Simulation summary

[DFT-PBE] Ag2 Mn1 O2 (#166), transition: Néel: energy cost of spin disorder = 72 meV per spin, local magnetic moment size in the magnetically disordered state relative to the ordered state = 100 %, pressure change ΔP induced by magnetic disorder = 0.2 GPa
[DFT-r2SCAN] Co1 Fe3 Li4 O8 (#1), transition: Curie: energy cost of spin disorder = 166 meV per spin, local magnetic moment size in the magnetically disordered state relative to the ordered state = 102 %, pressure change ΔP induced by magnetic disorder = 1.8 GPa